First-principles data

Calculations on Al2FeLa6 (space group #189) with r²SCAN yield a shortest La–Fe distance of 3.01 Å and a shortest La–Al distance of 3.25 Å.

With r2SCAN+rVV10, we obtain for BiAgKCl6 (space group #5) a shortest Ag–Cl distance of 2.47 Å, a shortest Bi–Cl distance of 2.61 Å and a shortest K–Cl distance of 3.08 Å.

Calculations on W2HoCsO8 (space group #164) with r²SCAN yield a shortest W–O distance of 1.74 Å, a shortest Ho–O distance of 2.23 Å and a shortest Cs–O distance of 3.27 Å.

Calculations on In3Nb12Sb (space group #47) with r²SCAN yield a distance between nearest niobium atoms of 2.60 Å, a shortest Nb–In distance of 2.95 Å and a shortest Nb–Sb distance of 2.95 Å.

With r²SCAN, we obtain for Al2Pt8Mn (space group #12) a shortest Pt–Al distance of 2.54 Å and a shortest Mn–Pt distance of 2.63 Å.

Calculations on Zn5AuAg2 (space group #139) with r²SCAN yield a shortest Au–Zn distance of 2.70 Å, a distance between nearest zinc atoms of 2.70 Å and a shortest Ag–Zn distance of 2.75 Å.

With r2SCAN+rVV10, we obtain for PuTlSe2 (space group #194) a shortest Pu–Se distance of 2.92 Å and a shortest Tl–Se distance of 3.32 Å.

Calculations on Cu4Li2S3 (space group #12) with r²SCAN yield a shortest Cu–S distance of 2.24 Å and a shortest Li–S distance of 2.44 Å.